We ran r²SCAN on the (101) surface of Mg16Sb8N23F (P1) (remark: may be polar) and found that its specific surface energy is 1.46 J m⁻². When the (114) surface of LiTa3Os4 (I4/mmm) is calculated with r²SCAN, the vacuum work function is 4.78 eV. We ran r²SCAN on Al2Ni3Si3 (P4/nmm, tetragonal) and found that its compression modulus is 162 GPa. We ran HSE on Hf2CN (R-3m, rhombohedral) and found that its formation energy from the elements is -1.48 eV atom⁻¹. When Ca4Sr4Ba4H5F19 (C2, monoclinic) is calculated with HSE, the computed Eg (direct) is 5.96 eV, the computed SOC-corrected band gap is 5.95 eV, the density is 4.40 g/cc and the formation energy with respect to competing phases is 83 meV per atom. We ran r²SCAN on AuPt3Si (P4/nmm, tetragonal) and found that its formation energy from the elements is -0.47 eV atom⁻¹. When the (001) surface of PdCu4AuSb (I4/mmm) (slab: large) is calculated with RPBE, the RPBE adsorption energy of S is 0.25 eV. We ran r2SCAN+rVV10 on the (001) surface of PdRuSbTe3 (P21) and found that its vacuum work function is 4.88 eV. When Al3BaLiN4 (P42/m, tetragonal) (gap: HSE06, wavelength: 589, thickness: 500) is calculated with r2SCAN with independent particles and HSE06's gap, at 589 nm, the refractive index n at 589 nm (below the direct band gap) is 2.22 and the refractive-index anisotropy Δn at 589 nm (when below the direct energy gap) is 0.065. We ran HSE06+D3 on NbAu4Sb4P7F48 (P1, triclinic) and found that its net magnetization is 0.00 μB/atom. When CuMg14BS16 (I-42m) is calculated with r2SCANh, the formation energy from the elements is -1.47 eV atom⁻¹. We ran GGA-PBEsol on Ti5ScN4 (P-1, triclinic) and found that its volume is 11.6 Å³ per atom. When BiSm3O6 (Ia-3, cubic) is calculated with HSEsol, the formation energy from the elements is -3.00 eV atom⁻¹. When Cd2Ti4C3 (P-3m1, trigonal) is calculated with r²SCAN, the density is 6.21 g/cc, the formation energy with respect to competing phases is -4 meV per atom, the atomisation energy per atom is 5.61 eV atom⁻¹ and the DOS at EF is 0.23 per eV per atom. When Ag10LaBa (Pmmm, orthorhombic) is calculated with r²SCAN, the G is 22 GPa and the Young's modulus (Y) is 59 GPa. When MgGa2GeP4 (I-42m) is calculated with evGW0, the computed band gap is 2.45 eV.